Computed values

Calculations on the (010) surface of Hf3Zn11 in Cmmm with RPBE (remark: on (010), next to Hf and Zn, at a higher saddle than the lowest, with the bond at 1.19 Å) yield an ETS for N2 dissociation in RPBE of 2.04 eV.
With r²SCAN, we obtain for FePt15Se16 in Fmm2 (remark: with spin-orbit coupling) a signed distance to the hull of all other phases (positive above) of 66 meV atom⁻¹.
Calculations on the (0001) surface of Li2ReBr6 in P-31m with r²SCAN+rVV10 yield a γ_surf of 0.10 J/m².
Calculations on Y3BiS6 in P21/m with r²SCAN yield a heat of formation of -1.89 eV atom⁻¹.
With r²SCAN, we obtain for Zr36O in P-3m1 (without spin polarization) a heat of formation of -0.15 eV atom⁻¹.
Calculations on Ra2Sb2O7 in P-1 with r²SCAN yield a heat of formation of -2.04 eV atom⁻¹.
Calculations on the (110) surface of chalcopyrite MgGeAs2 with RPBE yield a DFT-RPBE adsorption energy Ead of molecularly adsorbed N2 of -0.07 eV.
Calculations on CdGa2GeO6 in R3 with r²SCAN yield a mass density of 6.70 g/cm3, a signed distance to the hull of all other phases (positive above) of 76 meV atom⁻¹ and a cohesive energy Ec of 4.54 eV atom⁻¹.
With r²SCAN+rVV10, we obtain for MgC2 in P42/mnm a calculated Eg^dir of 3.19 eV.
Calculations on the (110) surface of YMoB4 in Pbam (slab: large) with the study of adsorption in HSE06+D4 (starting from r²SCAN+rVV10's structures) yield an energy change on hydrogen adsorption using the HSE06 hybrid functional with Grimme's D4 dispersion of -1.60 eV.
Calculations on TaNbSe in P4/nmm with r²SCAN+rVV10 yield a shear modulus G of 53 GPa and a Young's modulus E of 132 GPa.
With band alignment in G0W0 (on r²SCAN's bands), we obtain for the (11-20) surface of Bi6WO12 in R-3 an IP (G0W0) of 5.48 eV, a G0W0 electron affinity of 2.03 eV, a G0W0 driving force for photocatalytic hydrogen evolution at pH 7 of 2.00 eV, a depth of the G₀W₀ valence band maximum below the water oxidation level at pH 7 of 0.22 eV and a min(HER margin, OER margin) at pH = 7 (G0W0, lowest-energy facet) of 0.22 eV.
Calculations on the (10-12) surface of Hf2SnC MAX phase with PBEsol yield a work function φ of 3.68 eV.
Calculations on GeI2 in R-3m with r²SCAN+rVV10 yield a mass density of 5.04 g/cm3, a signed distance to the hull of all other phases (positive above) of -36 meV atom⁻¹ and a cohesive energy Ec of 2.61 eV atom⁻¹. Measurements on GeI2 (P-3m1) find a cohesive energy of 2.31 eV per atom (heats of formation).
Calculations on the (11-22) surface of U2Al in P6/mmm with r²SCAN yield a γ_surf of 1.51 J/m².
With r²SCAN, we obtain for the (010) surface of TiTa5C3 in C2/m a γ_surf of 3.08 J/m².